First-principles data

| crystal | space group | theory | remark | result | expt. |
|---|---|---|---|---|---|
| K₂CoCl₂F₄ | C2/m | r2SCAN+U | - | antiferromagnetic ordering temperature 1.3 K; magnetic transition temperature (MFA) 2.0 K; paramagnetic Curie temperature θp -2.3 K; bandwidth of the spin-wave dispersion 1.1 meV; maximum spin-wave velocity 1.2 km/s; velocity of the slowest spin waves 0.27 km/s | - |
| Mg₂ScCr₃S₈ | R3̄m | r²SCAN | - | antiferromagnetic ordering temperature 70 K; magnetic transition temperature (MFA) 140 K; paramagnetic Curie temperature θp 120 K; bandwidth of the spin-wave dispersion 41 meV; maximum spin-wave velocity 1.8 km/s; velocity of the slowest spin waves 1.5 km/s | - |
| goethite (FeO(OH)) | Pnma | r2SCAN+U | - | antiferromagnetic ordering temperature 364 K; magnetic transition temperature (MFA) 594 K; paramagnetic Curie temperature θp -751 K; bandwidth of the spin-wave dispersion 67 meV; maximum spin-wave velocity 23 km/s; velocity of the slowest spin waves 12 km/s | Néel temperature = 120 °C (goethite (α), single crystal, magnetic susceptibility); FeO(OH) (β, I4/m): Curie-Weiss temperature = -640 K |
| Bi2CoSnO6 | P21/c | r2SCAN+U | - | antiferromagnetic ordering temperature 4.1 K; magnetic transition temperature (MFA) 8.6 K; paramagnetic Curie temperature θp -19 K; bandwidth of the spin-wave dispersion 2.5 meV; maximum spin-wave velocity 1.5 km/s | - |
| ZrTi₂Sn | Cmcm | r²SCAN | With all its spins parallel, the crystal lies 2.4 meV per spin above this order in r2SCAN, which is far less than in the model. So its spins don't follow the model, and none of these values can be relied on | antiferromagnetic ordering temperature 41 K; magnetic transition temperature (MFA) 134 K; paramagnetic Curie temperature θp -122 K; bandwidth of the spin-wave dispersion 172 meV; maximum spin-wave velocity 63 km/s | - |
| In2AlCrS6 | C2/c | r²SCAN | - | antiferromagnetic ordering temperature 27 K; magnetic transition temperature (MFA) 81 K; paramagnetic Curie temperature θp 70 K; bandwidth of the spin-wave dispersion 28 meV; maximum spin-wave velocity 1.7 km/s; velocity of the slowest spin waves 0.80 km/s | - |
| Tl₂CuCl₂F₂ | Cmce | r2SCAN+U+rVV10 | - | antiferromagnetic ordering temperature 14 K; magnetic transition temperature (MFA) 20 K; paramagnetic Curie temperature θp 11 K; bandwidth of the spin-wave dispersion 19 meV; maximum spin-wave velocity 2.5 km/s; velocity of the slowest spin waves 2.0 km/s | - |
| CuMoO₄ | P1̄ | r2SCAN+U | - | antiferromagnetic ordering temperature 20 K; magnetic transition temperature (MFA) 36 K; paramagnetic Curie temperature θp -26 K; bandwidth of the spin-wave dispersion 20 meV; maximum spin-wave velocity 9.2 km/s; velocity of the slowest spin waves 2.9 km/s | - |